With HSE06 hybrid DFT, we obtain for O-site Cl in C-type yttrium(III) oxide (charge 0, spin 1/2, about C1 symmetry, nucleus: Y with 6 O at 2.23 to 2.37 Å, 3.54 Å from the atom with the most spin) (remark: hardly checked against measurements for such a metal; the orbital term is left out, and may be large; the isotropic part lacks core polarization) an isotropic part of the ⁸⁹Y hyperfine tensor of -25.2 MHz and a ⁸⁹Y uniaxial hyperfine constant (A∥ − a_iso)/2 of -3.18 MHz.